Relaxed structures from a DFT study of the reaction SiHCl3* → SiHCl2* + Cl* on Ni-terminated δ-Ni2Si(100) (axes b < a < c) precovered with 5.7 Cl per nm²

They can include metastable forms and reference structures, such as a clean host or a free molecule. Learned potentials proposed many of the starting structures, and made any amorphous part.

A slab (Cl6Ni48Si24), relaxed in rev-vdW-DF2 with the first 32 atoms held:
78
Lattice="10.2355 0 0 -0.551 10.2207 0 0 0 25" pbc="T T F"
Ni 0.311 1.679 6
Ni 7.85 4.234 6
Ni 5.154 6.789 6
Ni 2.457 9.344 6
Ni 4.737 0.949 6.646
Ni 2.041 3.504 6.646
Ni 9.58 6.059 6.646
Ni 6.883 8.614 6.646
Si 9.008 0.055 6.872
Si 6.311 2.61 6.872
Si 3.615 5.165 6.872
Si 0.918 7.72 6.872
Si 2.542 1.332 7.232
Si -0.155 3.887 7.232
Si 7.384 6.443 7.232
Si 4.687 8.998 7.232
Ni 8.507 2.226 7.459
Ni 5.81 4.782 7.459
Ni 3.114 7.337 7.459
Ni 0.417 9.892 7.459
Ni 6.777 0.401 8.104
Ni 4.081 2.956 8.104
Ni 1.384 5.511 8.104
Ni 8.923 8.067 8.104
Ni 0.762 2.154 8.508
Ni 8.3 4.709 8.508
Ni 5.604 7.264 8.508
Ni 2.907 9.819 8.508
Ni 9.268 0.329 9.154
Ni 6.571 2.884 9.154
Ni 3.874 5.439 9.154
Ni 1.178 7.994 9.154
Si 4.982 1.22 9.297
Si 2.289 3.766 9.311
Si 9.837 6.318 9.296
Si 7.134 8.879 9.283
Si 8.745 2.478 9.768
Si 6.046 5.033 9.771
Si 3.352 7.586 9.771
Si 0.655 10.143 9.768
Ni 2.777 1.577 9.915
Ni 0.077 4.135 9.915
Ni 7.628 6.701 9.888
Ni 4.932 9.255 9.888
Ni 4.453 3.402 10.533
Ni 1.809 5.907 10.533
Ni 7.187 0.882 10.579
Ni 9.381 8.502 10.579
Ni 0.308 1.675 11.079
Ni 7.907 4.234 11.08
Ni 5.23 6.87 11.059
Ni 2.454 9.401 11.08
Ni 4.731 0.903 11.526
Ni 1.99 3.45 11.539
Ni 9.534 6.051 11.526
Ni 6.885 8.617 11.519
Si 8.971 0.016 11.915
Si 6.25 2.57 12.011
Si 0.882 7.657 12.011
Si 3.539 5.085 12.149
Ni 5.767 4.761 12.155
Si 7.352 6.42 12.242
Ni 3.095 7.292 12.155
Si 4.667 8.964 12.242
Si 2.496 1.272 12.263
Si 10.024 3.838 12.263
Ni 8.468 2.178 12.445
Ni 0.371 9.85 12.445
Ni 4.088 2.93 12.89
Ni 1.358 5.518 12.89
Ni 6.792 0.402 13.039
Ni 8.923 8.081 13.037
Cl 2.999 1.781 14.445
Cl 0.27 4.368 14.445
Cl 7.651 6.739 14.419
Cl 4.97 9.28 14.419
Cl 7.959 1.654 14.569
Cl -0.129 9.316 14.568
